PET-OMat-S (machine-learned potential) gives Ti3Mn3InSb (Amm2) a formation enthalpy of -0.07 eV per atom.